Simulation summary

DFT (PBE) gives Mg2Cd2Zn2SO5 in Cm an enthalpy of mixing ΔH_mix from the Cmc21 end members MgCdZnO3 and MgCdZnS3 of 78.58 meV atom⁻¹.
PBE+D3 gives MgCdZnS2O in Cmc21, orthorhombic (remark: doubtful: it includes the strain energy of another functional's geometry) an enthalpy of mixing ΔH_mix from the Cmc21 end members MgCdZnO3 and MgCdZnS3 of 3.451 meV atom⁻¹.